## IrRu2 (I4/mmm), on the lattice of IrPt2
DFT-r2SCAN results
N(E) within ~0.2 eV of E_F: 1.042 states/eV per atom
mean carrier speed at the Fermi energy: 5.412 10⁵ m/s
intraband plasma frequency ω_p (isotropic average): 8.560 eV
free-carrier plasma energy in the ab plane: 8.852 eV
c-axis Drude plasma frequency: 7.944 eV
direction-averaged ρλ: 4.835 10⁻¹⁶ Ω m²

## ordered PtIn0.2Al0.8 (No. 123), at the lattice parameters of Rh5InAl4
DFT-HSE06 results
N(E) within ~0.2 eV of E_F: 0.254 states/eV per atom

## Mo5 Ta1 (No. 65), -1% (001) biaxial strain
DFT-PBEsol results
N(E) within ~0.2 eV of E_F: 0.500 states/eV per atom
energy relative to the unstrained structure: 4.359 meV atom⁻¹
mean biaxial stress (tension positive): -4.727 GPa

## HfPt2Ge3 (Pm)
r2SCAN+SOC results
N(E) within ~0.2 eV of E_F: 0.531 states/eV per atom

## Mo1 P1 (No. 194)
DFT (LDA) results
N(E) within ~0.2 eV of E_F: 0.425 states/eV per atom

## WPt3 (I4/mmm)
rMS-RPBEl results
N(E) within ~0.2 eV of E_F: 0.680 states/eV per atom
mean carrier speed at the Fermi energy: 4.278 10⁵ m/s

## I5 In4 Li1 (No. 166), at the lattice parameters of Ag4LiI5
DFT-HSE06 results
N(E) within ~0.2 eV of E_F: 0.017 states/eV per atom

## WPtS3Se (Cm)
optB86b-vdW results
N(E) within ~0.2 eV of E_F: 0.526 states/eV per atom